First-principles data

| formula | space group | system | theory | remark | cubic-to-harmonic force ratio in percent at classical thermal displacements | percent of heat-carrying phonon scattering due to four-phonon processes | percentage of lattice thermal conductivity from wave-like tunnelling |
|---|---|---|---|---|---|---|---|
| ZnAl4As4Se | R3m, #160 | T/K = 300 | DFT-r2SCAN | - | 16 | 12 | 0.00 |
| Ga2AlAsTe3 | Cm, #8 | T/K = 300 | r2SCAN+rVV10 | - | 18 | 12 | 0.00 |
| RbNdTe4 | P4/nbm, #125 | T/K = 300 | r2SCAN+rVV10 | - | 22 | 7 | 8 |
| K6CdO4 | P63mc, #186 | T/K = 300 | DFT-r2SCAN | - | 30 | 10 | 25 |
| LaAu2O4 | C2/c, #15 | T/K = 300 | DFT-r2SCAN | - | 17 | 5 | 4 |
| SrSnS3 | Cmcm, #63 | T/K = 300 | DFT-r2SCAN | - | 19 | 6 | 5 |
| α-strontium monoaluminate | - | T/K = 600 | DFT-r2SCAN | - | 21 | 16 | 45 |
| CaMgSe2 | R-3m, #166 | T/K = 300 | DFT-r2SCAN | - | 20 | 12 | 3 |
| BaRhAsO6 | P312 | at 600 K | DFT-r2SCAN | - | 20 | 11 | 11 |
| NaLiSiF6 | P312, #149 | T/K = 300 | DFT-r2SCAN | - | 15 | 16 | 12 |
| Ba2Ag2SbP | P-6m2 | at 300 K | r2SCAN+rVV10 | These force constants put the top of the spectrum at 240 cm⁻¹, where frozen waves give 228, so the fit is doubtful | 21 | 13 | 3 |
| double perovskite strontium zinc tungstate | P21/c, #14 | T/K = 600 | DFT-r2SCAN | - | 21 | 20 | 43 |
| SrMg2WN4 | Pmn21, #31 | T/K = 600 | DFT-r2SCAN | - | 21 | 7 | 8 |
| LaAl(PO4)2 | P-3, #147 | T/K = 600 | DFT-r2SCAN | - | 18 | 27 | 41 |
| Zr3O3N2 | Cm | at 600 K | DFT-r2SCAN | - | 18 | 11 | 14 |
| AgZnNi2F8 | C2/m, #12 | T/K = 600 | r2SCAN+U | - | 30 | 21 | 29 |
| Mg3N2 | R-3c | at 300 K | DFT-r2SCAN | - | 15 | 3 | 2 |
| La6NiGe2S14 | P3, #143 | T/K = 300 | DFT-r2SCAN | - | 17 | 4 | 13 |
| alpha-Mg2V2O7 | P21/c | at 300 K | DFT-r2SCAN | - | 15 | 4 | 9 |
| WZ gallium monoarsenide | - | T/K = 300 | DFT-r2SCAN | - | 16 | 10 | 0.00 |
| Sr3P3N7 | P2/c, #13 | T/K = 300 | DFT-r2SCAN | - | 12 | 7 | 6 |
| ordered Mg0.5Zn0.5S | Pna21, #33 | T/K = 600 | DFT-r2SCAN | - | 30 | 16 | 5 |
| La2GaSbO7 | Imma, #74 | T/K = 600 | DFT-r2SCAN | - | 20 | 18 | 35 |
| WRu3 | P-6m2 | at 300 K | DFT-r2SCAN | - | 13 | 7 | 0.00 |